First-principles data

compound & symmetry & case & theory & result \\
\hline
AgBi5S8 & C2/m & - & HSE06 hybrid DFT & atomic volume 26 Å³/atom \\
Hf3Co2Si3 & Cmcm & - & r2SCAN meta-GGA & calculated band gap Eg 0.0 eV \\
fluorite PaO2 & - & (110) facet & r2SCAN meta-GGA & work function 2.3 eV \\
Fe3C & P6322 & - & r2SCAN meta-GGA & magnetic polarization (J = μ_0M) from r2SCAN 2.00 T; μ0H_a (r2SCAN, self-consistent) 1.6 T; upper bound on (BH)_max from self-consistent r2SCAN 793 kJ/m³; self-consistent r2SCAN magnetic hardness parameter 0.64 \\